Computed values

| Crystal | Space group | Case | Method | Density of states within about 0.2 eV of the Fermi level [states/eV per atom] | Spin polarisation near the Fermi level [%] | Largest spin moment on one atom [μB] |
|---|---|---|---|---|---|---|
| MnSnSe3 | R3 | under uniaxial strain of -1% in the [0001] direction | r²SCAN | 0.428 | 38.43 | 4.229 |